InGaN₂ in P3m1, (112̄0) facet, film 10.0 angstroms in thickness / DFT-LDA / surface energy: 1.55 J/m²